Calculated properties

At the HSE06 hybrid DFT level, an O vacancy with 2 N replacing 2 neighboring O near the a-SiO2/a-InGaZnO4 interface (model 2) (depth in a-InGaZnO4 = 6.6 Å, relative to interface 1) (remark: one site in one model; one charge is only metastable; the glass itself may hold the carrier; involves a charge at which two N have bonded as N2 or its anion; includes a wider rearrangement of the stack; an unsure charge correction; this method missed its lab check) shows an E_t − E_v (+6/+5), a-InGaZnO4 of 3.56 eV.
At the r2SCAN meta-GGA level, W on Ga's site with added H near the interface of amorphous HfO2 on amorphous InGaZnO4 (1.4 Å into the amorphous InGaZnO4 from interface 1) (remark: one site in one model; one charge is only metastable; includes a wider rearrangement of the stack; an unsure charge correction; not checked against measurements) shows an E_t − E_v (+4/+3), a-InGaZnO4 of 2.54 eV.
At the r2SCAN meta-GGA level, a Ga vacancy containing 3 extra H near the interface of an amorphous Al2O3 film on amorphous InGaZnO4 (depth in a-InGaZnO4 = 2.2 Å, relative to interface 1) (remark: one site in one model; a metastable level in HSE06; the glass itself may hold the carrier; includes a wider rearrangement of the stack; the same calculation in HSE06 missed its lab check) shows an E_t − E_v (+2/+1), a-InGaZnO4 of 0.92 eV.